DFT results

When MeNH2 adsorbed on bare monoclinic HfO2(-111) (not dissociated, surface concentration 0.76E14 cm-2) is calculated with RPA+rSE@PBEsol//r2SCAN+rVV10 (remark: not checked against measurements), the adsorption energy E_ads (negative = exothermic) is -1.61 eV.
When B on C's site next to Sc on Si's site in 4H-SiC (space group P63mc) (in its lowest form at each charge) is calculated with HSE06 (remark: the pair may not be bound; not checked against measurements), the relaxation volume for q = -2, E_F at the VBM is 14.6 Å3, the relaxation volume of the defect with charge -2, electron chemical potential at the CBM is 13.9 Å3, the dΔE_f/dε for (001) in-plane biaxial strain (positive in tension), q = -2, ε_F = 0 at the VBM is -428 meV/% and the rate of change of formation energy with axial tensile strain, stress applied along [100] only, charge -2, electron chemical potential at the valence band maximum is -169 meV/%.